Ag3PS4 (space group Pmn2_1), Cr substituting for Ag (Cr_Ag) (site 1 of 2), on 1 of 12 sublattice sites | SCAN+rVV10 | cell spin magnetic moment: 5 μB | largest on-site spin moment: 4.157 μB
Mo3S5Se (space group P3m1), Bi substituting for Mo (Bi_Mo) (site 2 of 3), on 1 of 12 sublattice sites | DFT (r2SCAN) | cell spin magnetic moment: 0.992 μB | largest on-site spin moment: 0.235 μB
LaCu2Sb2Se2O4 (space group I4/mmm), Co substituting for Cu (Co_Cu), on 1 of 8 sublattice sites | HSE12 | cell spin magnetic moment: 2.253 μB | largest on-site spin moment: 2.488 μB
H3OBr, neutral vacant H site (Va_H) in a sheet, simulation box of 35 atoms | DFT (LDA) | cell spin magnetic moment: 1 μB | largest on-site spin moment: 0.624 μB
alpha-PbO (space group P4/nmm), Ru substituting for Pb, 1 in 16 | vdW-DF-cx (remark: doubtful: the moment doesn't fit the electron count, so bands are partly filled on this k-mesh) | cell spin magnetic moment: 2.143 μB | largest on-site spin moment: 1.691 μB
YVO4 (space group Cmcm), Pb substituting for Y, 1 in 6 | PBEsol+U | cell spin magnetic moment: 0.999 μB | largest on-site spin moment: 0.226 μB
InGaZnO4 (space group R3m), Pb substituting for In (Pb_In), on 1 of 4 sublattice sites | hybrid DFT (HSE06) (remark: doubtful: the k-mesh, or the interpolation on it, may be too coarse) | cell spin magnetic moment: 0.500 μB | largest on-site spin moment: 0.152 μB
BSe, neutral B vacancy in a sheet, 36-atom cell | hybrid DFT (HSE06) (remark: doubtful) | cell spin magnetic moment: 0.000 μB | largest on-site spin moment: 0.000 μB
ferroelectric LiNbO3, Si substituting for Li (Si_Li), 25% Si substitution | r2SCAN+rVV10 | cell spin magnetic moment: 3 μB | largest on-site spin moment: 0.733 μB
Ge2MnSe4 (space group R-3m), Ta substituting for Mn (Ta_Mn), on 1 of 4 sublattice sites | hybrid DFT (HSE06) | cell spin magnetic moment: 12.47 μB | largest on-site spin moment: 4.336 μB
Ruddlesden–Popper Sr3Ti2O7 (space group I4/mmm), Au substituting for Ti, 1 in 8 | hybrid DFT (HSE06) (remark: doubtful) | cell spin magnetic moment: 0.500 μB | largest on-site spin moment: 0.247 μB
CsAcTe2 (space group R-3m), Sb substituting for Te, 12.5% Sb | hybrid DFT (HSE06) | cell spin magnetic moment: 1 μB | largest on-site spin moment: 0.450 μB
Sr2MnAsO6 (space group I4/m), neutral vacant O site (Va_O) (site 1 of 2), simulation box of 40 atoms | DFT (r2SCAN) | cell spin magnetic moment: 18 μB | largest on-site spin moment: 3.871 μB
BiInMn2O6 (space group R3), Sn substituting for Bi (Sn_Bi), on 1 of 4 sublattice sites | DFT (r2SCAN) | cell spin magnetic moment: 33 μB | largest on-site spin moment: 4.031 μB
Na2SO3 (space group P-3), neutral Na-on-S antisite, 36-atom cell | r2SCAN+rVV10 | cell spin magnetic moment: 3 μB | largest on-site spin moment: 0.962 μB
Li3RhH4 (space group Cmcm), Fe substituting for Rh (Fe_Rh), on 1 of 8 sublattice sites | DFT (PBEsol) | cell spin magnetic moment: 1 μB | largest on-site spin moment: 0.986 μB
NbSeI3 (space group C2/c), As substituting for Se (As_Se), on 1 of 8 sublattice sites | rVV10 (remark: doubtful: it relaxed to a cell whose proportions differ from the given one's by over 8%) | cell spin magnetic moment: 1 μB | largest on-site spin moment: 0.315 μB
Mn2CoAl (space group F-43m), Ga substituting for Mn (Ga_Mn) (next to 4 Co and 4 Mn), on 1 of 16 sublattice sites | BEEF-vdW (remark: doubtful: the moment doesn't fit the electron count, so bands are partly filled on this k-mesh) | cell spin magnetic moment: 55.09 μB | largest on-site spin moment: 3.151 μB
NiTeO (space group P4/nmm), Al substituting for Ni (Al_Ni), on 1 of 8 sublattice sites | DFT (PBEsol) (remark: doubtful) | cell spin magnetic moment: 5.472 μB
Cs2GeI4 (space group I4/mmm), neutral vacant I site (Va_I) (next to 2 Ge), simulation box of 35 atoms | DFT (PBEsol) (remark: doubtful) | cell spin magnetic moment: 0.340 μB | largest on-site spin moment: 0.049 μB
pyrite-type PbO2 (space group Pa-3), Mg substituting for Pb (Mg_Pb), 25% Mg substitution | PBEsol+SOC | cell spin magnetic moment: 2 μB | largest on-site spin moment: 0.281 μB | magnitude of the largest atomic orbital magnetic moment: 0.002 μB
Si2SSe3 (space group Cm), Sb substituting for Si (Sb_Si), 12.5% Sb substitution | DFT (LDA) (remark: doubtful: the k-mesh, or the interpolation on it, may be too coarse) | cell spin magnetic moment: 0.333 μB | largest on-site spin moment: 0.103 μB
Ba3Si2As4 (space group C2/c), Pb substituting for As (Pb_As) (next to 2 Si), on 1 of 16 sublattice sites | DFT (PBEsol) | cell spin magnetic moment: 1 μB | largest on-site spin moment: 0.192 μB
cubic Y2O3 (space group Ia-3), Au substituting for Y (site 1 of 2), 1 in 16 | DFT (LDA) | cell spin magnetic moment: 1.998 μB | largest on-site spin moment: 0.816 μB
3R β-CuCNS (space group R3m), V substituting for Cu, 25% V | LDA+U | cell spin magnetic moment: 4 μB | largest on-site spin moment: 2.834 μB
InGaAs2 (space group R3), neutral As vacancy (site 1 of 4), 32-atom cell | MS1 (remark: doubtful: the moment doesn't fit the electron count, so bands are partly filled on this k-mesh) | cell spin magnetic moment: 0.555 μB | largest on-site spin moment: 0.035 μB
Zr2VTe6, neutral Te vacancy (next to 2 V and 1 Zr) in a sheet, 27-atom cell | HISS (remark: doubtful) | cell spin magnetic moment: 7.451 μB
orthorhombic CuGeO3 (space group Pmma), Pb substituting for Ge, 1 in 8 | DFT (LDA) (remark: not the ground state) | cell spin magnetic moment: 0.000 μB | largest on-site spin moment: 0.000 μB
Hf3ZrS5Te3 (space group Pm), I substituting for Te (next to 2 Hf and 1 Zr), 1 in 6 | rVV10 (remark: doubtful) | cell spin magnetic moment: 0.178 μB | largest on-site spin moment: 0.035 μB
SeO2 (space group Pmc2_1), Ga substituting for Se (Ga_Se) (site 2 of 2), on 1 of 8 sublattice sites | rVV10 | cell spin magnetic moment: 1 μB | largest on-site spin moment: 0.763 μB
CsScS2 (space group R3m), neutral S vacancy (site 1 of 2), 28-atom cell | DFT (r2SCAN) (remark: doubtful: the moment doesn't fit the electron count, so bands are partly filled on this k-mesh) | cell spin magnetic moment: 1.017 μB | largest on-site spin moment: 0.074 μB
BaI2O6 (space group C2/c), Cl substituting for O (Cl_O) (site 3 of 3), on 1 of 24 sublattice sites | DFT (r2SCAN) | cell spin magnetic moment: 1 μB | largest on-site spin moment: 0.146 μB